DFT results

RPBE run on Sc4PdZn3 (P4/mmm), (104) surface finished: RPBE ΔE_ads(*H) = -0.76 eV
r2SCAN+rVV10 run on Ba1 Ge1 O9 Si3 (P-6c2) finished: ΔHf = -2.92 eV atom⁻¹
r²SCAN run on Cu2InGaTe4 (I-4), neutral Cu vacancy, Cu-rich finished: E_form = 0.19 eV
r²SCAN run on Li3 Lu1 O3 (R-3), (0001) facet finished: electron affinity at the semilocal level = -1.08 eV, ionisation potential from a semi-local functional = 4.00 eV
r2SCAN+rVV10 run on Ag1 Ga1 S3 Zn1 (I-42d), (105) facet finished: surface energy σ = 0.63 J m-2
r²SCAN run on Cu1 O4 Ru1 (Cmmm) finished: K0 = 205 GPa
RPBE run on C2 Sb2 Ti3 V1 (P3m1), (0001) facet finished: RPBE ΔE_ads(*H) = -0.71 eV, RPBE ΔE_ads(*O) = -1.57 eV, ΔE_H* − ΔE_O* (RPBE) = 0.86 eV
r2SCAN+rVV10 run on KLi2PS4 (I-42m) finished: calculated density = 2.10 g/cm^3, E_hull (compound itself excluded from the hull) = -23 meV atom⁻¹, E_coh per atom = 3.64 eV atom⁻¹
r2SCAN+rVV10 run on LaGaTe2 (P21/m), (011) surface (remark: about 1.2 eV more on a face of like energy) finished: electron affinity at the semilocal level = 3.38 eV, ionisation potential from a semi-local functional = 4.57 eV
r²SCAN run on Cr3 Rh7 (C2/m), neutral Rh vacancy, Rh-rich chemical potentials finished: E_form = 2.01 eV
HSE run on Ga2 O4 Pb1 (Ama2) finished: theoretical Eg (direct) = 4.80 eV
r2SCAN+rVV10 run on Hg8 Ru1 Te12 Zn3 (P1), (011) facet finished: surface energy σ = 0.32 J m-2